When gaseous SiH2Et2 (name: diethylsilane) is calculated with G0W0@ωB97X-D3(BJ)//ωB97X-D3(BJ) (remark: not checked against measurements), the negative of the energy of occupied level 10 relative to vacuum, counted from the highest, degenerate levels grouped is 20.5 eV and the negative of the energy of occupied level 11 relative to vacuum, counted from the highest, degenerate levels grouped is 24.2 eV.